## amorphous InZnO_x (In/Zn = 1/3), Zn atom (neighbours O at 1.94, 1.96 and 2.10 Å; H at 1.57 Å; nearest metal Zn at 2.82 Å; 1.57 Å from the defect) at an O vacancy with one H 4.1 Å away (charge -1; as H on metal; the missing O was bonded to 1 In and 3 Zn; the metals nearest to the vacant site are In at 1.4 Å, Zn at 1.8 Å, Zn at 2.1 Å, Zn at 2.7 Å and Zn at 3.3 Å)
LAK on r2SCAN geometries results
remark: such values missed their lab check; a learned potential made the glass; it may ionize in a larger cell; metals trap two of the electrons, and in HSE06 such forms are almost never as stable as charge +1; the sign means little, as η is near 1
quadrupole coupling C_Q of ⁶⁷Zn: 26.6 MHz
field-gradient asymmetry η: 1

## amorphous Ga-Zn oxide (Ga:Zn = 1:5), Zn atom (neighbours O at 1.87, 1.93 and 1.96 Å; nearest metal Zn at 2.72 Å; 2.69 Å from the defect) at an O vacancy (charge +2; the missing O was bonded to 4 Zn; nearest metals Zn at 2.1 Å, Zn at 2.6 Å, Zn at 2.7 Å, Zn at 2.8 Å and Zn at 3.4 Å)
r2SCAN results
remark: such values missed their lab check; a learned potential made the glass
quadrupole coupling C_Q of ⁶⁷Zn: 49.6 MHz
field-gradient asymmetry η: 0.53

## amorphous phase of In-Ga-Zn-O with 10:1:1 cation stoichiometry, Zn atom (bonded to 5 O; to 4 O without the defect; 2.74 Å from the defect) at interstitial H (charge -1; as a hydroxyl; nearest metals Ga at 2.7 Å, Zn at 2.7 Å, In at 2.8 Å, In at 3.0 Å and In at 3.2 Å)
HSE06 on r2SCAN geometries results
remark: such values missed their lab check; a learned potential made the glass; it may ionize in a larger cell; metals trap two of the electrons, and in HSE06 such forms are almost never as stable as charge +1; includes a lasting rearrangement of the glass
quadrupole coupling C_Q of ⁶⁷Zn: -31.3 MHz

## amorphous phase of In-Ga-Zn-O with 1:3:6 cation stoichiometry, Zn atom (bonded to 3 O; to 4 O without the defect; 1.78 Å from the defect) at an O vacancy (charge 0; the missing O was bonded to 1 Ga and 3 Zn; nearest metals Ga at 1.6 Å, Zn at 1.7 Å, Zn at 1.8 Å, Zn at 2.7 Å and Zn at 3.0 Å)
r2SCAN results
remark: such values missed their lab check; a learned potential made the glass
quadrupole coupling C_Q of ⁶⁷Zn: -20.4 MHz
field-gradient asymmetry η: 0.52